DFT results

amorphous B0.35Ti0.33Mg0.32 was studied in r²SCAN (remark: a learned potential made the glass), where its density ρ equals 3.085 g/cm^3, its mean coordination number (MCN) equals 11.3, its average bond length d_avg equals 2.697 Å and its formation energy E_f equals -0.173 eV per atom. Within r²SCAN, amorphous Fe0.44Co0.36Nb0.2 (remark: a learned potential made the glass) is found to have a density ρ of 8.377 g/cm^3, a mean coordination number (MCN) of 12.6, an average bond length d_avg of 2.635 Å and a formation energy E_f of 0.0879 eV per atom. Within r2SCAN+rVV10, amorphous Te0.49Ge0.33S0.18 (remark: a learned potential made the glass) is found to have a density ρ of 4.776 g/cm^3, an elastic modulus (E) of 21.0 GPa, a mean coordination number (MCN) of 2.70, an average bond length d_avg of 2.549 Å and a formation energy E_f of -0.0266 eV per atom. amorphous Te0.344As0.27Ge0.18Si0.13Se0.076 was studied in a learned potential, where its density ρ equals 4.687 g/cm^3, its number density equals 32.49 atoms/nm³ and its average CN equals 2.926. Within r2SCAN+rVV10, amorphous silicon aluminum oxynitride (Si0.7Al0.3O1.105N0.497) (remark: a learned potential made the glass) is found to have a density ρ of 2.804 g/cm^3, an elastic modulus (E) of 147 GPa, an average cation CN of 4.12, an average bond length d_avg of 1.723 Å and a formation energy E_f of -2.36 eV per atom. Within r2SCAN+rVV10, amorphous In0.5Sn0.26Si0.15Al0.09O1.7 (remark: a learned potential made the glass) is found to have a density ρ of 5.862 g/cm^3, an elastic modulus (E) of 115 GPa, an average cation CN of 5.30, an average bond length d_avg of 2.042 Å and a formation energy E_f of -2.09 eV per atom. Within r2SCAN+rVV10, amorphous Hf0.58Ta0.29Zr0.07Al0.06O2.11 (remark: a learned potential made the glass) is found to have a density ρ of 8.464 g/cm^3, an elastic modulus (E) of 131 GPa, an average cation CN of 6.20, an average bond length d_avg of 2.066 Å and a formation energy E_f of -3.47 eV per atom. Within r2SCAN+rVV10, amorphous Hf77Al23 oxynitride with 18% N (remark: a learned potential made the glass) is found to have a density ρ of 8.531 g/cm^3, an elastic modulus (E) of 163 GPa, an average cation CN of 5.79, an average bond length d_avg of 2.065 Å and a formation energy E_f of -3.23 eV per atom.